crystal; symmetry; case; experiment; method; remark; result
S3 Se3 W2 Zr1; -; free-standing 2D crystal; -; HSE03; doubtful; ionization potential 5.9 eV
Al1 B2 In1 P4; #38; uniaxial strain ∥ [001]: +2%; -; r2SCAN; without LO-TO splitting; highest zone-center phonon frequency 660 cm⁻¹
Co1 Ni1 Pt1; #156; uniaxial strain ∥ [11-20]: -0.75%; -; PBEsol; -; mean transverse strain 0.213 %
bismuth phosphate; #63; -; BiPO4 (monoclinic, P21/c): formation enthalpy = -1173 kJ/mol; SevenNet-0 (machine-learned potential); -; formation energy -2.0 eV per atom
Ca4Fe6MoO16; Fmm2; -; -; PBE+U; -; volume 18 Å³ per atom
Al2 In1 N6 Sc3; #156; at a pressure of 4 GPa; -; PBEsol; without LO-TO splitting; highest zone-center phonon frequency 714 cm⁻¹
cubic NaTaO3; Pm-3m; +3% shear strain between [110] and [001]; unstrained NaTaO3 (orthorhombic, Pnma): band gap = 4.1 eV (direct); r²SCAN+SOC; -; computed band gap 2.6 eV
Ruddlesden-Popper Sr2TiO4; I4/mmm; at 6 GPa; -; PBEsol; doubtful; mean electron effective mass 0.57 electron masses